At the PBE0-D3(BJ)//ωB97X-D3(BJ) level, gaseous Zn(SiCl3)Cl (name: chloro(trichlorosilyl)zinc) (remark: not checked against measurements) shows a vertical ionization energy of 10.33 eV, an IP_ad of 9.76 eV, an EA_v of 0.28 eV, an EA_adiab of 1.35 eV and a vertical photodetachment energy of the anion of 2.47 eV.
According to ωB97M-V//ωB97X-D3(BJ), gaseous SnOBr (name: bromooxotin) (remark: not checked against measurements) has a vertical ionization energy of 10.01 eV, an adiabatic IP (cation undergoes rearrangement) of 8.26 eV, an EA_v of 2.77 eV, an EA_adiab of 3.22 eV and a vertical photodetachment energy of the anion of 3.57 eV.
At the ωB97M-V//ωB97X-D3(BJ) level, gaseous Fe(CO)3(N2) (name: tricarbonyl(dinitrogen)iron) (remark: not checked against measurements) shows a vertical ionization energy of 7.51 eV, an EA_adiab of 1.47 eV and a vertical photodetachment energy of the anion of 1.98 eV.
According to B2GP-PLYP-D3(BJ)//ωB97X-D3(BJ), gaseous CH2FCH2 (name: 2-fluoroethyl radical) (remark: not checked against measurements) has a vertical ionization energy of 9.21 eV, an adiabatic IP (cation undergoes rearrangement) of 7.70 eV, an EA_v of 0.00 eV, an EA (adiabatic, anion made up of loosely associated fragments) of 1.83 eV and a vertical detachment energy (VDE) of the anion as a loosely bound fragment complex of 3.88 eV.
According to r2SCAN-D4//ωB97X-D3(BJ), gaseous IrCl(OH) (name: chloro(hydroxo)iridium) (remark: not checked against measurements; not a one-electron transition, so may not be a spectrum's first strong band) has a vertical ionization energy of 9.43 eV.
At the ωB97M-V//ωB97X-D3(BJ) level, gaseous InMe(OSiMe3) (name: methyl(trimethylsiloxo)indium) (remark: not checked against measurements) shows a vertical ionization energy of 7.55 eV, an IP_ad of 6.39 eV, an EA_v of 1.49 eV, an EA_adiab of 1.95 eV and a vertical photodetachment energy of the anion of 2.29 eV.
According to PBE0-D3(BJ)//ωB97X-D3(BJ), gaseous Al2Cl6 (name: aluminium trichloride dimer) has a vertical ionization energy of 11.02 eV and an IP_ad of 10.72 eV.
At the PBE0-D3(BJ)//ωB97X-D3(BJ) level, gaseous Ni(CO)(N2) (name: carbonyl(dinitrogen)nickel) (remark: not checked against measurements; the double hybrid and the other functionals disagree) shows a vertical ionization energy of 7.48 eV, an IP_ad of 7.32 eV, an EA_v of 0.33 eV, an EA_adiab of 0.54 eV and a vertical photodetachment energy of the anion of 0.69 eV.
According to B2GP-PLYP-D3(BJ)//ωB97X-D3(BJ), gaseous BH(OtBu) (name: (tert-butoxo)hydridoboron) (remark: not checked against measurements) has a vertical ionization energy of 7.40 eV, an IP_ad of 5.68 eV, an EA_adiab of -0.11 eV and a vertical photodetachment energy of the anion of 0.23 eV.
At the ωB97M-V//ωB97X-D3(BJ) level, gaseous Ir(N2) (name: (dinitrogen)iridium) (remark: not checked against measurements) shows a vertical ionization energy of 8.14 eV and an IP_ad of 8.02 eV.
At the B2GP-PLYP-D3(BJ)//ωB97X-D3(BJ) level, gaseous Zn(allyl)Cl (name: (allyl)chlorozinc) (remark: not checked against measurements) shows a vertical ionization energy of 9.08 eV, an IP_ad of 8.57 eV, an EA_adiab of 0.45 eV and a vertical photodetachment energy of the anion of 1.47 eV.
At the CCSD(T)//ωB97X-D3(BJ) level, gaseous AlF3(CO) (name: carbonyltrifluoroaluminium) (remark: not checked against measurements) shows a vertical ionization energy of 14.67 eV, an EA_v of -0.04 eV, an EA_adiab of 1.20 eV and a vertical photodetachment energy of the anion of 2.33 eV.